Calculations on the reaction N-H* + GeCl4 → N-GeCl3* + HCl on amorphous Si3N4, surface groups: 4.3 NH2/nm² + 4.3 NH/nm² (in-plane cell area 1.16 nm², pressure of the gas 10 Pa) with transition-state theory on ωB97M-V//r²SCAN+rVV10 (remark: r2SCAN+rVV10 missed its lab check on sticking probabilities; its edge-sharing tetrahedra may be unusually reactive; one patch of a glass that a learned potential made; the slab has a lower form) yield a decadic logarithm of the reaction probability per incident molecule at 250 °C of -3.1. Calculations on the etch step *MoF + *F → MoF2(g) (the Mo is an adatom, and takes F from the terrace) on Mo(110) whose terrace holds 3.6 F atoms per nm² (surface area of 1.12 nm² per cell) with r²SCAN+rVV10 yield a ΔZPE of the barrier of -0.01 eV. Calculations on a surface O atom (bonded to Mo of the adsorbate; accepting an H bond from O; 1.4 Å above the adsorbate-free surface's top heavy atom) beside the adsorbed product of the step O-H* + MoF6 → O-MoF5* + HF on monoclinic HfO2(-111) hydroxylated to 2.3 bridged and 2.3 terminal OH groups/nm² (0.76 nm⁻² coverage) with r²SCAN+rVV10 (remark: the product may have lower forms) yield a d(O–Mo_ads) of 1.67 Å and a length of the hydrogen bond accepted from oxygen, measured between H and the acceptor of 1.96 Å. With detailed balance with unit sticking on rev-vdW-DF2, we obtain for H2 adsorbed on Si-terminated Mo5Si3(110) (remark: this method missed its lab check on binding energies) a log10 k_des(200 °C) in s⁻¹ of 11.4, a log10 k_des(300 °C) in s⁻¹ of 11.4 and a log10 k_des(400 °C) in s⁻¹ of 11.3. With PBEsol on HSE06 geometries, we obtain for a manganese-on-gallium substitution (Mn_Ga) in hexagonal GaN (charge +2, spin 1, about C3v symmetry, nucleus: Ga with 4 N at 1.94 to 1.96 Å, 5.53 Å from the atom with the most spin, mean of 6 alike) a nuclear quadrupole coupling constant (NQCC) of gallium-69 of 4.82 MHz and an atomic spin population (Voronoi partitioning) of 0.001 electrons. Calculations on tetragonal (P42/nmc) Hf0.5Zr0.5O2 with Er on 6.25% of the cation sites and compensating vacancies on 1.56% of the O sites (clamped to the polar phase's (111) plane at +2% biaxial strain, in its own lowest orientation, one quasi-random Hf15Zr15Er2O63 cell) with r²SCAN+rVV10 (remark: not checked against measurements; the tetragonal cell is distorted, and is tetragonal only on average; 4f levels left out) yield a calculated band gap (counting any defect levels) of 4.35 eV. Calculations on an In atom (with a share of the trapped electrons; neighbours O at 2.27, 2.31, 2.38 and 2.49 Å; nearest metal Ga at 2.88 Å; 3.28 Å from the defect) at an O vacancy holding one H (charge -1; as H on metal; the missing O was bonded to 3 Ga and 1 Zn; nearest metals Ga at 2.0 Å, Ga at 2.2 Å, Ga at 2.4 Å, Zn at 2.4 Å and Ga at 3.0 Å) in a-InGaZnO (In:Ga:Zn = 1:3:2) with HSE06 ΔSCF on r²SCAN geometries (remark: not checked against measurements; a learned potential made the glass; it may ionize in a larger cell; metals trap two of the electrons, and in HSE06 such forms are almost never as stable as charge +1; includes a lasting rearrangement of the glass; without the cell's charged background, about 0.2 eV higher per unit of positive charge) yield a XPS chemical shift ΔEb of the In 3d level relative to its mean in the defect-free film of -0.92 eV. With r²SCAN+rVV10, we obtain for an O atom (in AlCl3HHfO2; bonded to H and Al; accepting an H bond from O) of the adsorbed product of the step Al-O-H* + HfCl4 → Al-O-HfCl3* + HCl (earlier: AlMe3 monomer binds at O-H and loses Me as CH4, then H2O replaces the grafted group's Me with OH, releasing CH4 (twice)) on α-cristobalite SiO2(101) with 4.9 single silanols per nm² (coverage 0.61 per nm²) (remark: the product may have lower forms) a bonded O–H distance of 0.96 Å, a bonded O–Al distance of 1.72 Å, a length of the hydrogen bond accepted from oxygen, measured between H and the acceptor of 1.74 Å and a Δz above the uppermost heavy atom of the adsorbate-free surface of 1.5 Å. Calculations on an O atom (bonded to 2 In and 1 Zn; to 3 In and 1 Zn without the defect; 2.29 Å from the defect) at an O vacancy (charge +2; the missing O was bonded to 2 In and 1 Zn; nearest metals Zn at 2.0 Å, In at 2.4 Å, In at 2.5 Å, In at 3.4 Å and In at 3.5 Å) in a-InGaZnO (In:Ga:Zn = 5:1:3) with DFT-r2SCAN (remark: such values missed their lab check; a learned potential made the glass) yield a ¹⁷O C_Q of -3.92 MHz and an electric-field-gradient (EFG) asymmetry η of 0.87. Calculations on O_i in low-density a-InGaZnO4 (ρ = 5.24 g/cm³) (at a site where it rests at charge 0 as a peroxide ion, with O bonded to Zn at 1.96 Å, Zn at 2.10 Å, In at 2.23 Å, and O bonded to Zn at 2.01 Å, In at 2.32 Å, Fermi level at the conduction band minimum, against ½O2) with DFT-HSE06 (remark: a learned potential made the glass; not checked against measurements, and a related check on crystals missed; one site in one model) yield an E_f (q = 0) of 0.86 eV and an E_f (q = -2) of -1.05 eV. With PBE0-D3(BJ)//ωB97X-D3(BJ), we obtain for the gas-phase dissociative electron attachment e⁻ + Zn(NEt2)2 → Zn(NEt2)⁻ + NEt2 (remark: not checked against measurements) a thermodynamic energy threshold E_thr at 0 K of 1.73 eV. With RPBE//rev-vdW-DF2, we obtain for the splitting of surface-bound C6H6 into surface-bound cyclo[CCHCHCHCHCH] and one H adatom on the (111) face of copper an apparent activation energy relative to the gas-phase reactant of 1.88 eV. With r²SCAN+rVV10, we obtain for TiCp(NMe2)3 adsorbed on hydroxylated α-Al2O3(0001), with 15.3 bridging OH per nm² (not dissociated, surface concentration 0.73E14 cm-2) (remark: not checked against measurements) an adsorption energy (negative if bound) of -1.03 eV. With r²SCAN+rVV10//rev-vdW-DF2, we obtain for the reaction Si3H8* → SiH3SiH2* + SiH3* on Si-terminated C54-TiSi2(111) precovered with 10.3 Cl per nm² (in-plane cell area 1.36 nm²) (remark: the same calculation in rev-vdW-DF2 missed its lab check on clean surfaces' barriers; the surface itself rearranges; the layer rearranges into a lower form than its reference; an adsorbed state may be short-lived; it may split as it lands; the layer has a lower arrangement that the search missed; the saddle has no imaginary mode on a rigid slab; counts from the reactant's rearranged layer; the top may be too high, as its layer is in a higher form than the reactant's; may include a further rebuilding of the surface) an activation energy (Ea) relative to the adsorbed reactant state of 2.65 eV. With optB88-vdW//rev-vdW-DF2, we obtain for the elementary step SiClF* + * → SiCl* + F* on Mo3Si(110) with Si termination (remark: not checked against measurements) a ΔE of reaction with adsorbates at infinite separation of 0.17 eV. With ωB97M-V//ωB97X-D3(BJ), we obtain for gaseous SiCl(SMe) (name: chloro(methanethiolato)silicon) (remark: not checked against measurements) an adiabatic IE of 8.79 eV. Calculations on the reaction HfCl4 → HfCl3* + Cl* at a full inhibitor layer of trimethoxy(propyl)silane (bound by Si(nPr)(OMe)3 → SiC5H13O2* + CH2O* + ½ H2; 2.0 per nm²), less one molecule per cell, on bare W(110) surface (in-plane cell area 1.48 nm², pressure of the gas 10 Pa) with transition-state theory on r²SCAN+rVV10 (remark: not checked against measurements; the product can fall back, so it assumes a further step that takes 1 s; the reference layer relaxed to a lower form; with estimated vibrations) yield a base-10 logarithm of the per-site net rate in s⁻¹ at 150 °C, assuming no competing reactions of 3.9, a base-10 logarithm of the per-site net rate in s⁻¹ at 250 °C, assuming no competing reactions of 3.5 and a base-10 logarithm of the per-site net rate in s⁻¹ at 350 °C, assuming no competing reactions of 3.1. With PBEsol + Boltzmann transport, we obtain for MgCu2 [Fd-3m] (remark: the same calculation in r2SCAN missed its lab check) an electron-phonon resistivity ρe-ph at T = 295 K of 4.41 micro-ohm cm, an electron-phonon resistivity ρe-ph at T = 373 K of 5.68 micro-ohm cm and an electron-phonon resistivity ρe-ph at T = 673 K of 10.7 micro-ohm cm. With rev-vdW-DF2, we obtain for Ru(Me-amd)(CO) adsorbed on Ru(0001) (Me-amd: N,N'-dimethylacetamidinate) a shortest adsorbate-surface Ru-Ru bond length of 2.35 Å, a closest N(ads)–Ru(surf) contact of 2.12 Å, a closest C(ads)–Ru(surf) contact of 2.04 Å, a longest C–N bond in the adsorbed species of 1.49 Å, a C-C bond length of the adsorbed species of 1.51 Å and an intra-adsorbate Ru–N bond length of 2.23 Å. Calculations on P at a Sc site of the [1-10] Σ3 (112) symmetric tilt grain boundary in ordered L1_2 Al3Sc (area per solute atom of 1.64 nm²) with DFT-PBEsol (remark: not checked against measurements; the cut leaves faces that lie above the crystal's plain ones) yield a ΔW_sep per solute atom (Rice-Wang), solute at the most stable site of either fracture surface, negative for embrittlement of -1.22 eV. Calculations on a 5-layer stack of BN in Ab Bc Cb Ba Ac stacking (sites labeled bottom to top, uppercase for anions and lowercase for cations) with rev-vdW-DF2 (remark: not checked against measurements) yield a mean electrostatic potential at the atomic positions in layer 2 referenced to that in layer 1 (bottom layer counted first) of 161.0 mV, a mean electrostatic potential at the atomic positions in layer 3 referenced to that in layer 2 (bottom layer counted first) of 8.0 mV, a mean electrostatic potential at the atomic positions in layer 4 referenced to that in layer 3 (bottom layer counted first) of 136.9 mV and a mean electrostatic potential at the atomic positions in layer 5 referenced to that in layer 4 (bottom layer counted first) of 108.0 mV. With r²SCAN+rVV10, we obtain for the clean Al(110) surface after uptake of 1.1 I atoms/nm² (surface area of 0.90 nm² per cell) (remark: from a provisional projection) an average I–Al ICOHP of added I bonded to 2 Al of -3.08 eV and an avg. I-Al bond order from ICOBI, added I on 2 Al of 0.53. Calculations on Ti on Nb's site in ferroelectric LiNbO3 [R3c] (with the pure elements as reservoirs) with r²SCAN with HSE06 band edges (remark: not checked against measurements) yield a formation energy with the Fermi level at midgap of 0.36 eV and a ground-state defect charge for EF − EV = Eg/2 of -1 e. Calculations on the reaction Si-H* + hexyne → Si-(hexyne·H)* (hexyne = 3-hexyne) on H-passivated Si(100)-2×1 with each dimer atom bonded to one H (A = 1.18 nm² per cell) with r²SCAN+rVV10 (remark: not checked against measurements) yield a reaction energy from the separated reactants to the adsorbed products of -2.11 eV. With HISS, we obtain for an interstitial O2 molecule in a-InGaO with In:Ga = 1:1 (site beside a cavity, triplet O2 when q = 0, no metal–O bond at either end) (remark: a learned potential made the glass; not checked against measurements, and a related check on crystals missed; one site in one model) a trap depth Ec − Et (0/-) of 0.88 eV. With ωB97M-V//ωB97X-D3(BJ), we obtain for dissociative ionization of gas-phase CrO2Cl(NH2) by electron impact to give CrOCl(NH2)⁺ + O + 2e⁻ (remark: not checked against measurements; unsure, as CCSD(T) disagrees; the double hybrid and the other functionals disagree; spin-contaminated) a thermodynamic energy threshold E_thr at 0 K of 13.19 eV. With DFT-HSE06, we obtain for an N dangling bond (backed by two Si) near the interface of Si4O5N2 on Si(001) (4.6 Å into the amorphous Si4O5N2 from interface 2, total charge 0, reaction: N-H + H′2 → N-H′ + HH′) (remark: one path at one site in one model; the reactants have a lower arrangement; not checked against measurements) a forward activation energy of 3.13 eV and a total-energy change from initial to final state of 0.00 eV. Calculations on the gas-phase dissociative electron attachment e⁻ + SnMe3(vinyl) → SnMe3 + C2H3⁻ with PBE0-D3(BJ)//ωB97X-D3(BJ) (remark: not checked against measurements) yield a thermodynamic energy threshold E_thr at 0 K of 2.68 eV. Calculations on the gas-phase dissociative ionization e⁻ + GeMeCl2 → GeMeCl⁺ + Cl + 2 e⁻ with PBE0-D3(BJ)//ωB97X-D3(BJ) (remark: not checked against measurements) yield a thermodynamic energy threshold E_thr at 0 K of 11.40 eV. With DFT-r2SCAN, we obtain for Cl occupying the oxygen site in amorphous 3:1:1 In-Ga-Zn oxide (remark: a learned potential made the glass; not checked against measurements; some sites trap no further electrons; some of its traps are shallow in r2SCAN, and may ionise in a larger cell) a standard deviation of the (+1/-1) charge transition level over sites of 0.35 eV. Calculations on the Rb–Sr pair (neutral atoms, isolated) (lowest state found, positive when the dipole vector (− to +) points toward Sr) with scalar-relativistic r²SCAN yield a dipole moment with the atoms 3.5 Å apart of -1.71 D, a dipole moment with the atoms 3.75 Å apart of -2.15 D and a dipole moment with the atoms 4 Å apart of -2.39 D. With r²SCAN-D4/SMD//B3LYP-D4, we obtain for acid hydrolysis of the Ga–N bond in the GaN cluster model Ga(OH)2(H2O)-NH2 by aqueous H3O⁺ (with 3 extra water molecules treated explicitly, 1 mol L⁻¹ etchant, via hydrolysis) (remark: this method missed its lab check; includes the metal's uptake of water; the metal may hold too few waters) a Gibbs free energy of the reactant complex relative to the separated reactants at 25 °C of -6.2 kJ/mol, a Gibbs energy of the transition state relative to the separated reactants (Ga-N breaks and H transfer, 25 °C) of 34.4 kJ/mol and a G(product complex) − G(separated reactants) at 25 °C of -13.8 kJ/mol.